PBEsol gives tetragonal SnYAs2 (P4/mmm) (remark: doubtful: the cell and its end members may not have kept one structure) a formation energy referenced to the Fm-3m phases of SnAs and YAs of 101.9 meV per atom.